hexagonal lanthana in P-3m1, No. 164, complex formed by a hafnium atom occupying a lanthanum lattice site and a hafnium atom occupying a lanthanum lattice site (Hf_La–Hf_La), charge -1, spin 1/2, about C1 symmetry, nucleus: La with 7 O at 2.29 to 2.66 Å, 6.62 Å from the atom with the most spin by PBEsol on HSE06 geometries (remark: this charge is never the stable one; the cell is far too small for this state; the isotropic part lacks core polarization) -> isotropic part of the ¹³⁹La hyperfine tensor 25.3 MHz, ¹³⁹La dipolar hyperfine term A_dip (A∥ = A_iso + 2A_dip) -0.39 MHz